Simulation summary

## magnesium oxide (MgO) (space group F-43m, no. 216)
PBEsol results
ΔE_f: -2.6 eV per atom
observed: MgO (periclase): formation enthalpy = -143.81 kcal/mol (single crystal, 298.15 K, macrocrystal)

## MoReSe4 (space group P-3m1, no. 164)
PBE+D3(BJ) results
ΔE_f: -0.4 eV per atom